Calculated properties

a tetragonal CaWO4(001)/cubic Cs2TeCl6(100) junction was studied in r2SCAN+rVV10 with HSE06 band edges, where its Ev(film) - Ev(substrate) equals -1.95 eV and its Ec(film) - Ec(substrate) equals 0.44 eV.
Within r2SCAN+rVV10, hexagonal Zn(0001)/tetragonal NiF2(110) (remark: this method failed a lab check: work of separation) is found to have a work of separation (WoS) of 0.58 J/m2.
I4/mmm Ba4Sb2O(001) on P-4m2 AlInP2(100) [zincblende (110)] was studied in r2SCAN+rVV10, where its work of separation (WoS) equals 0.57 J/m2, its minimum interfacial distance equals 2.98 Å and its interface dipole equals -1.50 eV.
Y3Ge5 on GaN(000-1) was studied in r2SCAN with HSE06 band edges (remark: this method failed its lab check), where its electron Schottky barrier equals 0.69 eV and its hole Schottky barrier equals 2.46 eV.
Within a dielectric-dependent hybrid with spin–orbit coupling, YLuO3/PbSnO3, pseudomorphic on LaLuO3(001) is found to have an Ev(first layer) - Ev(second layer) of -0.134 eV, a calculated band gap of the first layer of 6.034 eV and a calculated band gap of the second layer of 2.843 eV.
Within r2SCAN+rVV10, Fm-3m PbSe(111) on Pmn21 Ag3AsS4(010) is found to have a work of separation (WoS) of 0.29 J/m2, a minimum interfacial distance of 2.96 Å and an interface dipole of -0.56 eV.
the Pb(001)–B-type pentoxide-type Nb2O5(110) interface was studied in r2SCAN+rVV10 with HSE06 band edges, where its electron Schottky barrier equals 1.03 eV.
the Zr2Pd–β-Ga2O3(001) interface was studied in DFT (r2SCAN), where its interfacial energy per unit area (γ_int) equals -4.75 J/m2.